Computed values

According to HISS, oxygen interstitial close to the amorphous La₂O₃/amorphous SiO₂ interface (in amorphous La₂O₃, 3.3 Å away from interface 1, relaxed coordination 3 × La + 1 × O in charge state 0 and 4 × La in charge state -2) (remark: one site in one model; a metastable level in HSE06; the defect moves or rebonds away from this site; not converged with the cell's size; the same calculation in HSE06 missed its lab check) has a transition level above valence band of amorphous La2O3 (-1/-2) of 1.73 eV.